DFT results

compound  space group  case  theory  remark  average DOS within approximately ±0.4 eV of the Fermi level [states/eV per atom]
ordered W0.75Mo0.25B2  P3m1, No. 156  -  PBE  -  0.284
Ru5GeSi2  P2/m  -3% biaxial strain in the (100) plane, other dimensions held  PBEsol  doubtful: the average over energy may be far from the value at the Fermi level itself, and can even change the other way  0.696